Computed values

* TaNb in Pm-3m: RPBE electronic density of states near the Fermi level (within about 0.2 eV) 1.442 states/eV per atom, Fermi velocity averaged over the Fermi surface 5.466 10⁵ m/s